Computed values

[GW (G₀W₀@r2SCAN)] vacancy-ordered double perovskite cesium hexabromostannate: theoretical band gap Eg = 3.74 eV
[r2SCAN+SOC] Nb2Se (space group P4/nmm, No. 129): theoretical band gap Eg = 0.00 eV
[PBEsol+DMFT] Mg2Hf2Ti (space group I4/mmm, No. 139): theoretical band gap Eg = 0.00 eV
[HSE06] BaSr2As2 (space group P-3m1, No. 164): theoretical band gap Eg = 1.99 eV
[PBEsol+DMFT] MoWSe2Te2 (space group P-6m2, No. 187): theoretical band gap Eg = 0.48 eV
[HISS+SOC] Hf3Ru2Ir (space group P4/mmm, No. 123): theoretical band gap Eg = 0.00 eV
[HISS] Nb2Mo3Si (space group Cmmm): theoretical band gap Eg = 0.00 eV
[HSE06] Ta2Si (ditantalum silicide) (space group I4/mcm, No. 140), +3% biaxial strain in the (001) plane, other dimensions held: theoretical band gap Eg = 0.00 eV [measured: unstrained Ta2Si (I4/mcm): band gap 0 eV (metallic, no gap)]
[r2SCANh] SrPbHf2O6 (space group Imm2, No. 44): theoretical band gap Eg = 4.67 eV
[r²SCAN] HgGa4As4S (space group R3m, No. 160): theoretical band gap Eg = 0.69 eV
[WC] YZn4Ag (space group F-43m, No. 216): theoretical band gap Eg = 0.00 eV
[evGW0@r2SCAN] BaScF5 (space group P4/mmm), on the lattice of BaYF5: theoretical band gap Eg = 9.44 eV
[HSE06] Ga2AsBi (space group I-42d, No. 122), on the lattice of Al2AsBi: theoretical band gap Eg = 0.00 eV
[PBEsol] RuRhPtAl3 (space group Amm2), +3% biaxial strain in the (001) plane: theoretical band gap Eg = 0.00 eV
[evGW@r2SCAN] Cs3Li3Sb2 (space group R-3m, No. 166): theoretical band gap Eg = 2.46 eV
[mBEEF] Cd4SSeTe2 (space group R3m), +1% biaxial strain in the (0001) plane, other dimensions held: theoretical band gap Eg = 0.66 eV